{"compound": "hafnium zirconium oxide HfZrO4", "space_group": "#14", "method": "r²SCAN+rVV10", "compression modulus [GPa]": 224}
{"compound": "potassium calcium iodide K4CaI6", "space_group": "#167", "method": "r2SCAN", "compression modulus [GPa]": 12}
{"compound": "magnesium ruthenium molybdenum oxide Mg23RuMo8O48", "space_group": "#146", "method": "HSE06", "formation energy per atom [eV per atom]": -2.39}
{"compound": "scandium zirconium oxide Sc4Zr3O12", "space_group": "#2", "system": "neutral vacant oxygen site (VO), oxygen chemical potential at its upper limit", "method": "r2SCAN", "formation enthalpy [eV]": 6.55}
{"compound": "intermetallic ThMn2", "space_group": "#191", "method": "r²SCAN+rVV10", "calculated density [g/cc]": 8.72, "E_coh per atom [eV per atom]": 4.29, "electronic DOS g(E_F) [per eV per atom]": 0.944}
{"compound": "gallium chromium telluride GaCr8Te16", "space_group": "#156", "method": "r²SCAN+rVV10", "remark": "the magnetic order is undecided", "largest atomic magnetic moment [μB]": 3.11, "magnetization [T]": 0.00, "absolute value of the spin polarization at E_F [%]": 0.00, "E(lowest non-FM order) − E(FM) [meV per magnetic atom]": -4}
{"compound": "intermetallic TiCuAg2", "space_group": "#129", "method": "the RPA on the rivals' mixture (on r²SCAN's orbitals)", "energy above the mixture of competing phases (RPA) [meV atom⁻¹]": 23}
{"compound": "intermetallic La4NiAl(311) surface", "space_group": "#216", "method": "r2SCAN", "surface energy γ [J/m^2]": 0.87}